an adsorbed Cl atom on Co/Si-terminated CoSi(100) in the presence of preadsorbed Si (15.4 atoms nm⁻²) (cell cross-section 1.17 nm^2) was studied in rev-vdW-DF2 (remark: this method missed its lab check on clean surfaces; the surface itself rearranges; the layer rearranges into a higher form than its reference, and a lower one may exist), where its adsorption energy E_ads (negative = bound) equals -3.65 eV and its adsorption energy penalty vs. the clean surface (positive = weaker binding) equals -0.20 eV.